Simulation summary

We ran HSE06 with spin–orbit coupling on Th2B2C3 (Pnnm) and found that its σaa/τ at zero doping and T = 300 K is 400 ×10¹⁸ per Ω m s, its σaa/τ at zero doping and T = 600 K is 410 ×10¹⁸ per Ω m s, its σaa/τ at zero doping and T = 900 K is 410 ×10¹⁸ per Ω m s, its relaxation-time-normalized electrical conductivity of the undoped crystal parallel to the b axis at 300 K is 42 ×10¹⁸ per Ω m s, its relaxation-time-normalized electrical conductivity of the undoped crystal parallel to the b axis at 600 K is 42 ×10¹⁸ per Ω m s and its relaxation-time-normalized electrical conductivity of the undoped crystal parallel to the b axis at 900 K is 44 ×10¹⁸ per Ω m s.
When the platinum aluminum chromium oxide PtAlCrO6 (P42nm) is calculated with DFT (r2SCAN), the rms vibrational amplitude of platinum in the c direction at 298 K is 0.041 angstrom, the √⟨u_⊥c²⟩ of Pt at 298 K is 0.044 angstrom, the rms vibrational amplitude of aluminum in the c direction at 298 K is 0.053 angstrom, the √⟨u_⊥c²⟩ of Al at 298 K is 0.060 angstrom, the rms vibrational amplitude of chromium in the c direction at 298 K is 0.047 angstrom and the √⟨u_⊥c²⟩ of Cr at 298 K is 0.055 angstrom.
We ran r²SCAN+rVV10 on BaLaAuSe2S (Cmcm) (remark: without LO-TO splitting) and found that its highest optical phonon frequency at Γ is 262 cm⁻¹.
We ran r²SCAN+U on braunite Mn7SiO12 (T = 600 K) and found that its κL along a is 2.1 W/m·K, its LTC along the b-axis is 2.1 W/m·K and its phonon thermal conductivity parallel to c is 2.4 W/m·K.
When the platinum chromium selenide Pt2CrSe6 (C2/m) is calculated with r²SCAN+rVV10, the phonon contribution to the Helmholtz free energy (T = 50 K) is 29 meV/atom, the phonon contribution to the Helmholtz free energy (T = 100 K) is 25 meV/atom, the phonon contribution to the Helmholtz free energy (T = 200 K) is 5 meV/atom, the phonon contribution to the Helmholtz free energy (T = 298 K) is -25 meV/atom, the phonon contribution to the Helmholtz free energy (T = 600 K) is -163 meV/atom and the phonon contribution to the Helmholtz free energy (T = 1000 K) is -405 meV/atom.
We ran DFT (r2SCAN) on the strontium lanthanum silver germanide SrLaAg2Ge2 (P-3m1) and found that its ħω_p,a is 3.5 eV and its c-axis plasma frequency is 1.2 eV.
We ran r²SCAN with spin–orbit coupling on p-type carriers in C8H10K2N2Zn (C2/c) and found that its Seebeck coefficient at 600 K and a carrier concentration of 1e+18 cm⁻³ is 710 uV/K, its Seebeck coefficient at 600 K and a carrier concentration of 1e+19 cm⁻³ is 511 uV/K, its Seebeck coefficient at 600 K and a carrier concentration of 1e+20 cm⁻³ is 312 uV/K and its Seebeck coefficient at 600 K and a carrier concentration of 1e+21 cm⁻³ is 104 uV/K.
When the Co 2p core level of Co2Al9 intermetallic (P21/c) (reference: CoTe2, in space group 164) is calculated with DFT (r2SCAN), the XPS binding energy referenced to EF is 778.48 eV, the core-level shift is 0.42 eV, the initial-state contribution to the core-level shift is 0.37 eV and the screening contribution to ΔEB is 0.05 eV.